Calculated properties

compound	space group	case	functional	remark	result
Ba<sub>2</sub>Cu<sub>2</sub>BiS<sub>5</sub>	C2/m, monoclinic	(010) face, 6.0 Å thick	EV93	-	work function Φ 3.6 eV
Sc<sub>2</sub>ZrTi<sub>3</sub>Nb<sub>2</sub>C<sub>8</sub>	C2/m, monoclinic	-	HSE12s+SOC	-	electronic density of states near the Fermi level (within about 0.4 eV) 0.123 states/eV per atom
Pr2NBi	P4/nmm	(100) surface, 4.6 Å film	EV93	-	maximum spin magnetic moment on a single atom 1.937 μ_B
AgCuNiSn	Ama2, orthorhombic	(010) face, 13.4 Å thick	PBEsol	-	electronic density of states near the Fermi level (within about 0.2 eV) 0.490 states/eV per atom
CuSbS	Pnma, orthorhombic	Bi replacing Sb (Bi<sub>Sb</sub>), 1 out of 8	PBEsol	-	substitutional energy 0.1 eV
TiTa<sub>2</sub>NbCo<sub>8</sub>	Pmm2, orthorhombic	neutral vacant Co site (Va<sub>Co</sub>) (site 3 of 4), relative to the pure elements, supercell of 24 atoms	r2SCAN	doubtful	defect formation energy 2.2 eV
CaNiSi<sub>2</sub>	C2/c, monoclinic	As replacing Si (As<sub>Si</sub>) (4-fold site), 1 out of 16	PBEsol	-	substitutional energy 0.1 eV
VGaO<sub>3</sub>	P6<sub>3</sub>/mmc, hexagonal	Ti replacing Ga (Ti<sub>Ga</sub>), 1 out of 8	r2SCAN	-	unit cell dimension a 3.223 Å; cell parameter along the c axis 11.58 Å; ⟨d⟩ from the doped site to its 5 NNs 1.878 Å; change in average atomic volume 0.657 %
zinc metasilicate	Ibam, orthorhombic	Sn replacing Si (Sn<sub>Si</sub>), 1 out of 12	PBEsol	-	substitutional energy 4.8 eV
Pd3In	Pm-3m	Mo substituting for In, 1 in 8	r2SCAN	-	unit cell dimension a 3.991 Å; ⟨d⟩ from the doped site to its 12 NNs 2.756 Å; change in average atomic volume -1.098 %
Zr2TiIn	P4/mmm	-	r²SCAN+SOC	-	electronic density of states near the Fermi level (within about 0.4 eV) 1.046 states/eV per atom
Sr3AsSb	Pmmn	(100) surface, 4.7 Å film	mBEEF	-	conduction band minimum below the vacuum level 2.6 eV
ordered SrMg<sub>0.25</sub>Zn<sub>0.75</sub>	Pmm2, orthorhombic	Ca replacing Sr (Ca<sub>Sr</sub>) (next to 7 Zn), 1 out of 16	PBEsol	-	substitutional energy 0.0 eV
Ta<sub>2</sub>WN<sub>3</sub>	P3, trigonal	Hf replacing W (Hf<sub>W</sub>), 1 out of 6	r²SCAN-L	doubtful: it includes the strain energy of another functional's geometry	substitutional energy -4.7 eV
Pt<sub>2</sub>SnBi	-	(001) film, film thickness ca. 15 Å, Miller–Bravais indices {10-10} in the hexagonal parent, P substitution at the outermost Bi positions	N12	-	work function Φ 5.1 eV
Zn<sub>2</sub>YIn<sub>3</sub>Ge<sub>2</sub>N<sub>8</sub>	C2, monoclinic	-	HSE06	-	median of the energy distribution of optical transitions 7.250 eV
BiCrS<sub>3</sub>	P-1, triclinic	Ti replacing Bi (Ti<sub>Bi</sub>), 1 out of 6	r²SCAN+rVV10	-	substitutional energy -2.3 eV
HfMo<sub>11</sub>Ge<sub>4</sub>	C2, monoclinic	middle impurity pair	HSE12	-	electronic density of states near the Fermi level (within about 0.4 eV) 0.365 states/eV per atom
MgIrRhAl	F-43m, cubic	-	LDA	doubtful	electronic density of states near the Fermi level (within about 0.4 eV) 0.365 states/eV per atom
RbAu<sub>2</sub>PSe<sub>4</sub>	I222, orthorhombic	-	r²SCAN+SOC	-	average electron effective mass 0.69 m0
hexagonal MnFeP	P-62m	neutral P-on-Fe antisite, 27-atom cell	PBEsol	-	electronic density of states near the Fermi level (within about 0.4 eV) 0.732 states/eV per atom; spin polarization near the Fermi level -10.80 %; total spin moment m<sub>s</sub> of the cell 28.31 μ_B; maximum spin magnetic moment on a single atom 2.654 μ_B
YPdGa<sub>2</sub>	Cmcm, orthorhombic	(010) face, 10.0 Å thick	r²SCAN+D3(BJ)	-	E<sub>surf</sub> 1.5 J m-2
Y<sub>2</sub>Rh<sub>3</sub>PdIn<sub>2</sub>	P3m1, trigonal	neutral In-on-Y antisite defect (In<sub>Y</sub>) (next to 6 In, 3 Pd and 5 Rh), 32-atom host supercell	r2SCAN	-	mean outward relaxation of the nearest neighbours around the defect -0.025 Å; displacement d<sub>max</sub> of the most displaced host atom 0.113 Å
germanium telluride	-	(100) film, approx. thickness 12 Å, Cd instead of the outermost Ge	LDA	-	calculated VBM–CBM gap 0.0 eV